At the r2SCAN meta-GGA level, Cs2PdH6 (Fm-3m) (on the lattice of Rb2PdH6) shows a Hill shear modulus of 4.60 GPa, an isotropic Young's modulus in the Voigt–Reuss–Hill (VRH) scheme of 13.04 GPa, an elastic constant C11 of 31.72 GPa, an elastic constant C12 of 23.59 GPa and an elastic constant C44 of 4.99 GPa.
According to EV93, Ni2In-type BaF2 has a strong-absorption onset (α = 10 μm⁻¹) of 7.401 eV, a reflectance at 589 nm of 5.893 %, a refractive index n (λ = 589 nm) of 1.641, an imaginary part of the refractive index at 589 nm of 0.000, a refractive index n (λ = 193 nm) of 1.861 and an imaginary part of the refractive index at 193 nm of 0.000. When BaF2 (Fm-3m) is measured, the refractive index is 1.49 (at 325 nm).